When a (101)-oriented surface of tetragonal iron distannide (FeSn2) (I4/mcm) is calculated with DFT-r2SCAN (remark: on (101), next to Fe), the energy of H2's fragments side by side in r2SCAN is 0.13 eV.

We ran DFT-r2SCAN on tetragonal AlZnAu2 (P4mm) and found that its shear modulus is 40 GPa and its Young's modulus is 107 GPa.

We ran DFT-r2SCAN on the (102) surface of Ti3CO2 (Fddd) and found that its work function is 2.96 eV.

We ran DFT-r2SCAN on a neutral vacancy on the oxygen sublattice in rhombohedral Ti2MgCaO6 (R3) (O-rich) and found that its formation energy is 6.04 eV.

We ran r2SCAN+rVV10 on the (110) surface of BaSn2P2 (P42mc) and found that its surface energy is 0.61 J/m2.

We ran G0W0 with spin-orbit coupling on orthorhombic Ra5Si2N6 (P212121) and found that its calculated band gap is 1.80 eV.

We ran DFT-r2SCAN on Y16NiRu15O48 (P-1) and found that its bulk modulus is 202 GPa.

When hexagonal Y4PbN3 (P63/mmc) is calculated with DFT-r2SCAN, the calculated band gap is 0.00 eV.

We ran DFT-r2SCAN on orthorhombic Sc3As2Se(010) surface (Immm) and found that its surface energy is 0.67 J/m2.

We ran G0W0 from r2SCAN (with r2SCAN's spin-orbit coupling added) on tetragonal MgAg2SiTe4 (I-42m) and found that its calculated excess of the least direct gap over the band gap by G0W0 with spin-orbit coupling is 0.00 eV.

We ran r2SCAN+U on monoclinic Fe2O5P (C2/c) and found that its density is 4.11 g/cm³ and its energy above competing phases is 2 meV/atom. Measurements on Fe2O5P (α, Pnma) find a density of 4.039 g/cm³ (single crystal).

We ran DFT-HSE06 on orthorhombic cesium dinitramide (CsN3O4) (Pca21) and found that its calculated band gap is 4.60 eV.

When tetragonal Cd2MgTe3(116) surface (I-4m2) is calculated with r2SCAN+rVV10, the surface energy is 0.41 J/m2.

We ran r2SCAN for the defects, against the other code's G0W0 band edges on BaO3 (Aea2) and found that its p-type doping limit above G0W0's valence-band top is 0.43 eV.

We ran derived from a search for surface states (r2SCAN) on monoclinic Al2Cu2TeS3 (C2) (remark: may differ on a face or cut of like energy) and found that its share of the crystal's semilocal gap that the face keeps is 100 %.

When La2Ni12P7 (P-6) is calculated with DFT-r2SCAN, the bulk modulus is 167 GPa.